First-principles data

Q: What does hybrid DFT (HSE06) give for InScY₂N₄ (#123)?
A: The formation enthalpy is -1.3 eV/atom.

Task: estimate the DFT-PBEsol result for Al₄CuNi₂Co (#47).
Answer: formation enthalpy -0.5 eV/atom

Task: estimate the DFT (r2SCAN) result for Hf₄C₂AsSe (#187).
Answer: formation enthalpy -1.2 eV/atom

Q: What does AM05 give for Cu3Zr2TiN6 (C2/m) (remark: doubtful: it includes the strain energy of another functional's geometry)?
A: The formation enthalpy is -0.7 eV/atom.

Task: estimate the PET-OMAD-S (machine-learned potential) result for Ta₂ZrTiSi₂ (#107).
Answer: formation enthalpy -0.7 eV/atom

Q: What does DFT-PBEsol give for FrCsBr2Cl2 (P-1)?
A: The formation enthalpy is -1.4 eV/atom.

Q: What does DFT (r2SCAN) give for Zr₃HfO₈ (#1)?
A: The formation enthalpy is -3.8 eV/atom.

Task: estimate the AM05 result for Sc₂SbSe (#166).
Answer: formation enthalpy -1.3 eV/atom

Q: What does SevenNet-l3i5 (machine-learned potential) give for ZrSnNa₂SeS₃ (#6)?
A: The formation enthalpy is -1.1 eV/atom.

Task: estimate the PET-MAD-S 1.6 (machine-learned potential) result for NbZrGe₂Sb₂ (#99).
Answer: formation enthalpy -0.5 eV/atom

Task: estimate the TPSS result for CsAsTe₂ (#160).
Answer: formation enthalpy -0.4 eV/atom

Task: estimate the SevenNet-l3i5 (machine-learned potential) result for AuRbKBr₃Cl (#6).
Answer: formation enthalpy -1.2 eV/atom